First-principles data

Ruddlesden-Popper Ba₂ZrO₄ in I4/mmm, free holes | r2SCAN+SOC | thermoelectric power (TEP) at 300 K with doping of 1e+18 per cubic centimetre 708 μV/K | thermoelectric power (TEP) at 300 K with doping of 1e+19 per cubic centimetre 510 μV/K | thermoelectric power (TEP) at 300 K with doping of 1e+20 per cubic centimetre 314 μV/K | thermoelectric power (TEP) at 300 K with doping of 1e+21 per cubic centimetre 136 μV/K
Ba1 O3 Zn2 in Immm, free holes | r2SCAN+SOC | thermoelectric power (TEP) at 300 K with doping of 1e+18 per cubic centimetre 627 μV/K | thermoelectric power (TEP) at 300 K with doping of 1e+19 per cubic centimetre 429 μV/K | thermoelectric power (TEP) at 300 K with doping of 1e+20 per cubic centimetre 235 μV/K | thermoelectric power (TEP) at 300 K with doping of 1e+21 per cubic centimetre 68 μV/K